* Al2MnGe in Cmcm, (001) slab, 7.9 Å thick layer: DFT-LDA (remark: doubtful: it includes the strain energy of another functional's geometry) E_surf 1.7 J/m2
* ordered In0.2Al0.8As0.8Sb0.2 in R3m, (11-20) slab, 4.1 Å thick layer: HISS (remark: doubtful: it includes the strain energy of another functional's geometry) E_surf 0.6 J/m2
* Y3CBi in P63/mmc, (10-10) slab, 17.5 Å thick layer: DFT (PBEsol) E_surf 0.6 J/m2
* Ca2AgIn in Fm-3m, (110) surface, 10.5 Å film: HSE06 hybrid DFT (remark: doubtful: it includes the strain energy of another functional's geometry) E_surf 0.6 J/m2
* LuKO2 in P63/mmc, (11-20) slab, 8.4 Å thick layer: HISS+SOC (remark: doubtful: it includes the strain energy of another functional's geometry) E_surf 1.2 J/m2
* ordered CdSe0.6Te0.4 in I-4m2, (100) slab, 6.6 Å thick layer: PET-OMat-S (machine-learned potential) E_surf 0.2 J/m2
* HfBa2Se4 in I4/mmm, (100) slab, 7.7 Å thick layer: PET-OMAD-S (machine-learned potential) E_surf 0.5 J/m2
* InMg2N in R-3m, (11-20) slab, 9.6 Å thick layer: TM (remark: doubtful: it includes the strain energy of another functional's geometry) E_surf 1.3 J/m2
* DyVO4 in I41/a, (001) surface, 5.6 Å film: PET-OMat-S (machine-learned potential) E_surf 0.6 J/m2
* In5N2P3 in Cm, (010) surface, 5.8 Å film: r2SCAN+D4 (remark: doubtful: it includes the strain energy of another functional's geometry) E_surf 1.0 J/m2
* Co2DySi2 in I4/mmm, (100) slab, 3.8 Å thick layer: SevenNet-l3i5 (machine-learned potential) E_surf 1.9 J/m2
* Y3PSb2 in I4/mmm, (001) slab, 8.9 Å thick layer: r2SCAN+SOC (remark: doubtful: it includes the strain energy of another functional's geometry) E_surf 0.5 J/m2
* MoZr2Ge2 in P4/mbm, (100) slab, 10.2 Å thick layer: r2SCAN+SOC (remark: doubtful: it includes the strain energy of another functional's geometry) E_surf 2.4 J/m2
* BiY3Te2 in C2/m, (100) slab, 12.3 Å thick layer: MS-B86bl (remark: doubtful: it includes the strain energy of another functional's geometry) E_surf 0.3 J/m2
* ordered Ga0.4Al0.6As in Cm, (010) slab, 8.0 Å thick layer: vdW-DF3-opt2 (remark: doubtful: it includes the strain energy of another functional's geometry) E_surf 0.8 J/m2
* Al3PdCo2Zr3 in P-62m, (10-10) slab, 18.0 Å thick layer: r2SCAN meta-GGA E_surf 2.3 J/m2
* GaNbZr in I4/mmm, (100) slab, 3.8 Å thick layer: HSE12s (remark: doubtful: it includes the strain energy of another functional's geometry) E_surf 2.2 J/m2
* AcLi2BS4 in I-42m, (100) slab, 15.8 Å thick layer: DFT (PBEsol) E_surf 0.7 J/m2
* potassium tetrafluorozincate in I4/mmm, (100) slab, 10.2 Å thick layer: DFT (PBEsol) E_surf 0.4 J/m2
* Cu2Pt3W in P4/mmm, (110) slab, 7.8 Å thick layer: r2SCAN meta-GGA E_surf 2.3 J/m2
* ZnBe3O4 in I-42m, (100) slab, 10.0 Å thick layer: r2SCAN+D3(BJ)-ATM E_surf 3.4 J/m2
* SnZr3 in Pm-3m, (111) slab, 15.3 Å thick layer: PET-OMAD-S (machine-learned potential) E_surf 1.5 J/m2
* Ru3CuAl2 in P-3m1, (11-20) surface, 8.4 Å film: DFT (PBEsol) E_surf 2.4 J/m2
* ZnAgPS4 in I-4, (100) slab, 8.5 Å thick layer: DFT (PBEsol) E_surf 0.3 J/m2